Calculated properties

one-shot HSE06 on r²SCAN+rVV10 orbitals and geometries gives a free-standing (-111) film of 6 cation layers cut from monoclinic (P21/c) Hf0.5Zr0.5O2 (Hf and Zr in alternate planes, bare, doped with 2 N for O and 1 O vacancy per 44 Å² cell, dopants in the second cation layer) (remark: not checked against measurements; includes a move of the O vacancy to the surface) a dopant solution energy referenced to NH3 (taken up) and H2O (released) of 2.567 eV per N.

r2SCAN predicts that magnesium impurity at the CSL Σ7 (21-30)[0001] symmetric tilt boundary in close-packed hexagonal ruthenium (substituting for Ru 1.1 Å from the boundary plane, one solute atom per 0.61 nm²) (remark: this method missed its lab check) has a segregation energy ΔE_seg from a bulk Ru substitutional site (negative if bound) of -0.69 eV.

HSE06 gives Fe2P-type Ni2P (r2SCAN structure) a ballistic-limit conductance per cross-sectional area, current crossing the (0001) plane of 0.496 ×10¹⁵ S/m², a ballistic-limit conductance per cross-sectional area, current crossing the (10-10) plane of 0.542 ×10¹⁵ S/m², a ballistic-limit conductance per cross-sectional area, current crossing the (11-20) plane of 0.562 ×10¹⁵ S/m² and a ballistic-limit conductance per cross-sectional area, current crossing the (10-11) plane of 0.520 ×10¹⁵ S/m².

r2SCAN gives (Mg, Hf)-codoped w-AlN with Mg on 4.17% and Hf on 4.17% of cation sites (stress-free, one quasi-random Al44Mg2Hf2N48 cell) (remark: the same calculation in r2SCAN+rVV10 missed its lab check) a k_t^2 of 8.4 %.

ωB97M-V//ωB97X-D3(BJ) gives the gas-phase dissociative electron attachment e⁻ + GaMe2(SMe) → GaMe(SMe) + CH3⁻ (remark: not checked against measurements) a thermochemical onset at 0 K of 3.14 eV.

LDA on r²SCAN+rVV10 geometries gives a freestanding (111)-oriented ZrO2 thin film 3 cation layers thick, cut from the ferroelectric orthorhombic Pca2_1 phase (polar axis c, with 4 H2O taken up on each face per 46 Å² cell) (remark: not checked against measurements) an energy of the parent bulk crystal relative to the bulk monoclinic (P21/c) phase of 40.1 meV per cation.

RPBE//rev-vdW-DF2 gives the H-transfer step from adsorbed CH3C(O)O to the Ni(111) surface, CH3C(O)O* → CH2C(O)O* + H* an activation energy (E_a) relative to the adsorbed reactant state of 1.66 eV.

HSE06 + Boltzmann transport with a constant mean free path predicts that NiBi2 (space group C2/m) (r2SCAN structure, axes b < c < a) (remark: not checked against measurements) has a transverse orbital magnetoresistance Δρ/ρ at Bλ = 100 T nm (averaged over three axes) of 2.1 %, a transverse orbital magnetoresistance Δρ/ρ at Bλ = 1000 T nm (averaged over three axes) of 60 %, a three-axis-averaged longitudinal orbital magnetoresistance at Bλ = 100 T·nm of 1.1 % and a three-axis-averaged longitudinal orbital magnetoresistance at Bλ = 1000 T·nm of 26 %.

rev-vdW-DF2 predicts that SiCl2CH3* → CH3* + SiCl2* on Ir(111) (remark: not checked against measurements) has a reaction energy for separately adsorbed reactants and products of -0.18 eV.

rev-vdW-DF2 predicts that Al(CH3CH(CH2)CH3)(acac) adsorbed on Al/Rh-terminated RhAl(110) (acac: acetylacetonate) has a Bader net charge Q_ads of -0.52 e, a Δφ on adsorption at 1.77 nm² per adsorbate of -0.48 eV and an ω_max of the adsorbate (harmonic) of 3035 cm⁻¹.

r²SCAN ΔSCF on r²SCAN+rVV10 geometries gives a C atom (bonded to H and 2 C, and to Mo of the surface; C-C 1.43 to 1.45 Å, C-surface Mo 2.53 Å; one of 3 alike) of intact adsorbed benzaldehyde on bare Mo(110) surface (coverage 0.89 per nm²) (remark: not checked against measurements) a core-level C 1s binding-energy shift (relative to C bonded to H and 2 C in gaseous benzaldehyde, 1.38 and 1.40 Å from its heavy neighbours, after adding the adsorbate-free surface's work function) of -1.38 eV, an initial-state part of the C 1s shift (relative to C bonded to H and 2 C in gaseous benzaldehyde, 1.38 and 1.40 Å from its heavy neighbours, after adding the adsorbate-free surface's work function) of 1.43 eV and a final-state (screening) part of the C 1s shift (relative to C bonded to H and 2 C in gaseous benzaldehyde, 1.38 and 1.40 Å from its heavy neighbours, after adding the adsorbate-free surface's work function) of -2.81 eV.

PW6B95-D3(BJ)//ωB97X-D3(BJ) gives the gas-phase oxidative addition Ru(CO)4 + Si2H6 → Ru(SiH3)2(CO)4 (remark: the same calculation in ωB97M-V missed its lab check on transition metals' reaction enthalpies) a Δ_rH(298 K) of -168.6 kJ/mol.

HSE06 on r²SCAN geometries predicts that Sb-doped 3C-SiC (F-43m) with 3.7% of the C sites substituted (1.8×10²¹ cm⁻³) (periodic array of neutral dopants, at the undoped r2SCAN lattice, no spin-orbit coupling) (remark: not checked against measurements) has a number of conduction electrons per impurity atom of 1 and a calculated undoped host band gap of 2.224 eV.

ωB97X-D3(BJ) gives the reactant complex of the gas-phase oxidative addition Co(CO)2(NO) + HI → CoHI(CO)2(NO) (singlet) (remark: spin-contaminated) an entropy difference ΔS vs. free reactants (298 K, 1 bar) of -128.2 J/(mol K), an overall charge on the first reactant's atoms by Hirshfeld (stockholder) partitioning of -0.22 e and a magnitude of the net spin population on the first reactant's atoms of 0.02.

PBEsol (partly with r²SCAN force constants) + T-matrix and Boltzmann transport gives an Al-for-Hf substitution in monoclinic HfO2 (charge +1, no free-carrier scattering, 1e20 defects/cm³) (remark: the same calculation in r2SCAN missed its lab check on dopants that give free carriers; the host's anharmonic force constants fit less well than usual; rough, as a distortion around the defect is nearly unstable) an avg. phonon-defect scattering rate (ΔM only, f = 1.5 THz) of 0.76 ns⁻¹, an avg. phonon-defect scattering rate (ΔM only, f = 2 THz) of 2.3 ns⁻¹, an avg. phonon-defect scattering rate (ΔM only, f = 3 THz) of 12 ns⁻¹, an avg. phonon-defect scattering rate (ΔM only, f = 4 THz) of 38 ns⁻¹, an avg. phonon-defect scattering rate (ΔM only, f = 6 THz) of 51 ns⁻¹ and an avg. phonon-defect scattering rate (ΔM only, f = 8 THz) of 19 ns⁻¹.

r²SCAN+rVV10 predicts that Ruddlesden-Popper Sr3Ti2O7 with 4 Sr replaced by Ca per 2 formula units (lowest arrangement found, stress-free, space group Cmc21) (remark: not checked against measurements) has a maximum displacement of oxygen atoms from their ideal sites of 0.36 Å.

LDA predicts that zinc-blende-type AlN alloyed with Nd at a cation fraction of 25% (stress-free, one quasi-random Al36Nd12N48 cell) (remark: not checked against measurements) has a relative energy (wurtzite phase = 0) of 100.0 meV per formula unit.

ωB97M-V/SMD//B3LYP-D4 gives the aqueous cleavage of the Ge-S bond of Ge(OH)3-SGeH3 (a cluster model of sulfur-passivated germanium) by water (3 further explicit waters, in pure water, associative path) (remark: this method missed its lab check) an E_el(reactant complex) − E_el(separated reactants) of -41.2 kJ/mol, an electronic energy ΔE of transition state 1 (2 hydrogen transfers and Ge–O bond formation) referenced to the free reactants of 18.1 kJ/mol, an electronic energy of INT (adduct) relative to infinitely separated reactants of 8.7 kJ/mol, a ΔE(TS2, Ge–S cleavage) relative to separated reactants of 26.1 kJ/mol and a ΔE_elec of the product complex vs. separated reactants of -12.7 kJ/mol.

HSE06 predicts that a nitrogen–silicon divacancy in β-Si3N4 (space group P6_3/m, No. 176) (charge 0, spin 1/2, on the N site with 3 Si at a mean 1.73 Å, about Cs symmetry, nucleus: Si with 4 N at 1.63 to 1.77 Å, 4.28 Å from the atom with the most spin, mean of 2 alike) (remark: the isotropic part lacks core polarization) has a smallest-magnitude principal value of the ²⁹Si hyperfine tensor of 0.83 MHz, a ²⁹Si A-tensor principal component of second-largest magnitude of 1.92 MHz and a largest-magnitude principal value of the ²⁹Si hyperfine tensor of 2.24 MHz.

harmonic transition-state theory on rev-vdW-DF2 gives the reaction Ti(N(CH3)2)2Cl2* → Ti(N(CH3)2)Cl2* + N(CH3)2* on Si-terminated C54-TiSi2(111) precovered with 17.6 Si per nm² (1.36 nm² cell) (remark: this method missed its lab check on clean surfaces' barriers; the surface itself rearranges; the layer rearranges into a lower form than its reference; the layer has a lower arrangement that the search missed; the saddle has no imaginary mode on a rigid slab; counts from the reactant's rearranged layer; the search may have missed a lower arrangement of the layer; DFT didn't follow the whole path) a log₁₀ of the forward rate constant k_f (s⁻¹) at 200 °C of 11.1, a log₁₀ of the forward rate constant k_f (s⁻¹) at 300 °C of 11.2, a log₁₀ of the forward rate constant k_f (s⁻¹) at 400 °C of 11.3 and a common logarithm of the rate constant of the back reaction in s⁻¹ per site, at 300 °C and unit coverages of -0.2.

transition-state theory with Eckart tunneling on ωB97M-V//ωB97X-D3(BJ) gives the gas-phase reaction CH3CH2SH + Si(OH)3(Si(OH)3) → SiH(OH)3 + Si(OH)3(SCH2CH3) (second reactant: a molecular model of an oxygen vacancy, which is an Si-Si bond; surface modeled: silica) (remark: not checked against measurements) a high-pressure-limit log₁₀(reaction efficiency per collision) at 100 °C of -29.6, a high-pressure-limit log₁₀(reaction efficiency per collision) at 200 °C of -24.7, a high-pressure-limit log₁₀(reaction efficiency per collision) at 300 °C of -21.6 and a high-pressure-limit log₁₀(reaction efficiency per collision) at 400 °C of -19.4.

CCSD(T)//ωB97X-D3(BJ) gives the gas-phase DI channel e⁻ + TiCl3(NH3) → 2e⁻ + TiCl2(NH3)⁺ + Cl (remark: not checked against measurements; some of this molecule's thresholds have a large triples correction) a thermochemical onset at 0 K of 11.34 eV.

transition-state theory on r²SCAN+rVV10 gives the reaction [C4H9S]* + Hf(NMe2)4 → NMe2* + [C4H9S]Hf(NMe2)3 (Hf(NMe2)4 = tetrakis(dimethylamido)hafnium) at a full inhibitor layer of butanethiol (bound by BuSH → C4H9S* + ½ H2; 5.4 per nm²) on pristine Pt(111) (1.67 nm² cell, gas at 10 Pa) (remark: not checked against measurements; a surface atom is drawn up, over an unknown barrier; an inhibitor lifts off the surface, over an unknown barrier; from a constrained structure, not a true saddle; with estimated vibrations) a base-10 logarithm of the Arrhenius A factor for reaction from the adsorbed precursor state in s⁻¹ at 250 °C of 9.2 and a log10(k/s⁻¹) from the adsorbed state at 250 °C of -22.9.

r2SCAN gives molybdenum on the tungsten sublattice at the γ_us configuration for (112) slip by 1/2[11-1] in W (space group Im-3m, No. 229) (remark: not checked against measurements) a segregation energy at the site closest to the fault plane (negative = bound) of -0.079 eV.

r²SCAN + T-matrix and Boltzmann transport gives a La-for-Zn substitution in ZnInGaO4 (zinc indium gallium oxide) (space group R3m, No. 160) (ordered model, charge +1, no free-carrier scattering, averaged over directions) (remark: this method missed its lab check on dopants that give free carriers; the defect's scattering is probably a little low; the real, disordered material conducts heat much less well) a defect concentration for a 10% reduction in lattice thermal conductivity at 300 K of 6.3e+18 cm⁻³ and a defect concentration for a 50% reduction in lattice thermal conductivity at 300 K of 1.7e+20 cm⁻³.

CCSD(T)//ωB97X-D3(BJ) gives the metathesis reaction Sn(CH3)4 + AlH3 → SnH(CH3)3 + AlH2(CH3) in the gas phase (remark: not checked against measurements) a Δ_rH(298 K) of -13.5 kJ/mol.

B2GP-PLYP-D3(BJ)//ωB97X-D3(BJ) predicts that gaseous Si(NMe2)(OMe)3 (name: (dimethylamino)trimethoxysilane) (remark: not checked against measurements) has a first vertical ionization energy of 8.41 eV and an adiabatic ionization potential of 7.64 eV.

r²SCAN+rVV10 gives Zr/1H-WS2 monolayer with one upper-face S monovacancy (one Zr atom, no substrate) (where it lands from below) a Zr Bader charge of 1.37 e, a Hirshfeld moment on Zr of 1.56 μ_B, a total magnetic moment of 2 μ_B, a d_min(Zr–S) of 2.44 Å and a d_min(Zr–W) of 3.19 Å.

ωB97M-V//ωB97X-D3(BJ) gives the gas-phase dissociative ionization e⁻ + Ru(allyl)I(CO)2 → Ru(allyl)I(CO)⁺ + CO + 2 e⁻ (remark: not checked against measurements) a thermochemical onset at 0 K of 9.24 eV.

r2SCAN predicts that a complex of a N-site vacancy and a H interstitial in GaN (gallium nitride) (charge 0) (remark: such values missed their lab check) has a ΔE_B(N 1s) relative to the perfect crystal (initial state, mean of 4 atoms 2.9 Å from the defect centre) of 0.05 eV, an initial-state shift in N 1s core-electron binding energy (ΔCEBE) from its perfect-crystal value, for a single atom 3.1 Å from the defect center of 0.12 eV, a ΔE_B(N 1s) relative to the perfect crystal (initial state, mean of 2 atoms 3.2 Å from the defect centre) of 0.28 eV, a ΔE_B(N 1s) relative to the perfect crystal (initial state, mean of 2 atoms 3.3 Å from the defect centre) of 0.06 eV, a ΔE_B(N 1s) relative to the perfect crystal (initial state, mean of 2 atoms 3.7 Å from the defect centre) of -0.16 eV and an initial-state shift in N 1s core-electron binding energy (ΔCEBE) from its perfect-crystal value, for a single atom 3.9 Å from the defect center of -0.30 eV.

DD-PBE0 on HSE06 geometries gives a Zr interstitial in Si (charge +1, spin 3/2, about Td symmetry, nucleus: Si with 4 Si at 2.35 to 2.36 Å, 6.1 Å from the atom with the most spin, mean of 24 alike) a net spin within the atom's Voronoi cell of 0.011 electrons.

ωB97M-V//ωB97X-D3(BJ) gives gaseous BHFCl (name: chlorofluoroborane) a first vertical ionization energy of 12.34 eV and an adiabatic ionization potential of 11.92 eV.